LiZrIrSn (space group F-43m) by DD-PBE0 → computed band gap E$_{g}$ 1.84 eV
orthorhombic V$_{3}$Mo$_{3}$Ge$_{2}$ (space group Pmm2) by PBEsol → density of states N(E) averaged over approximately E$_{F}$ ± 0.2 eV 0.413 states/eV per atom
trigonal TiMo$_{3}$S$_{6}$Te$_{2}$ (space group P3m1), -0.8% (0001) biaxial strain by rev-vdW-DF2 → cell volume per atom 19.4 Å³/atom
rhombohedral Sr$_{3}$Bi$_{2}$Te$_{6}$ (space group R-3m) by HSE06+D3 → computed band gap E$_{g}$ 1.05 eV
tetragonal IrRhGe$_{4}$ (space group P4/mmm), lattice parameters set to IrRhSn$_{4}$ values by PBEsol → density of states N(E) averaged over approximately E$_{F}$ ± 0.2 eV 0.516 states/eV per atom
FeCuAl (space group P4/nmm), spins parallel by WC → cell volume per atom 12.1 Å³/atom
tetragonal AgH$_{4}$WNO$_{4}$ (space group I-4) by HSE06+D3 → computed band gap E$_{g}$ 4.40 eV
BaMgAgGa (space group R3m), +3.6% uniaxial strain along [0001], other dimensions held by N12 (remark: doubtful) → elastic strain energy 4.946 meV/atom
tetragonal CrFe$_{2}$Cu (space group I4/mmm) by PBEsol (remark: doubtful) → softest optical mode frequency at q = 0 (negative if unstable) 170.7 cm^-1
tetragonal PbCdF$_{4}$ (space group P4/mmm) by HSE06 (remark: doubtful: it includes the strain energy of another functional's geometry) → ΔE$_{f}$ -2.35 eV/atom
Sc5SnSe4 (space group I4/m) by TPSS (remark: doubtful: it includes the strain energy of another functional's geometry) → ΔE$_{f}$ -1.49 eV/atom
monoclinic Mg$_{2}$Hg$_{4}$Se$_{4}$TeS (space group Cm) by PBEsol → cell volume per atom 28.3 Å³/atom
YGeTaO6 (space group P42nm) by PBEsol → θ$_{D}$^el 531.9 K
RbK2Cu3P2 (space group R-3m) by LDA (remark: doubtful: it includes the strain energy of another functional's geometry) → ΔE$_{f}$ -0.31 eV/atom
CsHF2 (space group P63/mmc) by HSE06 → effective mass of electrons 0.58 m0
orthorhombic BaTeBr (space group Immm) by HSE06 → computed band gap E$_{g}$ 1.14 eV